Q: What does r2SCAN meta-GGA give for Cu2PdSn in Pmmn?
A: The nearest neighbours (Cu–Cu) is 2.64 Å, the nearest neighbours (Cu–Sn) is 2.70 Å and the nearest neighbours (Cu–Pd) is 2.72 Å.